{"formula": "cubic MgIn3", "sg": "Pm-3m, no. 221", "xc": "MACE-MPA-0 (machine-learned potential)", "remark": "without LO-TO splitting", "highest zone-center phonon [cm-1]": 156}
{"formula": "orthorhombic Ba3Ti2SnO9", "sg": "Cmmm, no. 65", "case": "+2.25% shear deformation between [010] and [100]", "xc": "SevenNet-0 (machine-learned potential)", "energy relative to the unstrained cell [meV/atom]": 1.853, "shear stress [GPa]": 1.933}
{"formula": "Mg5ZnSe6", "sg": "R3", "xc": "DFT (PBE)", "electron effective mass [m_e]": 0.18}
{"formula": "tetragonal YLuAl2O6", "sg": "I-42m, no. 121", "xc": "HSE06@PBE", "calculated band gap [eV]": 5.69}
{"formula": "orthorhombic SnSi11", "sg": "C222, no. 21", "case": "(001)-plane biaxial strain: -0.75%", "xc": "PET-MAD-S 1.6 (machine-learned potential)", "energy relative to the unstrained cell [meV/atom]": 0.943, "mean in-plane stress, positive in tension [GPa]": -1.216}
{"formula": "monoclinic MoTa2VO8", "sg": "Cm, no. 8", "case": "biaxially strained by +1% in the (001) plane, cell otherwise fixed", "xc": "PET-OMat-S (machine-learned potential)", "energy relative to the unstrained cell [meV/atom]": 3.096, "mean in-plane stress, positive in tension [GPa]": 3.482}
{"formula": "cubic TiNiAl2", "sg": "Fm-3m, no. 225", "xc": "DFT-LDA", "magnetic moment [μB/atom]": 0.00}
{"formula": "tetragonal MoReS6", "sg": "P4/m, no. 83", "case": "under 4 GPa pressure", "xc": "DFT (PBEsol)", "calculated band gap [eV]": 0.00}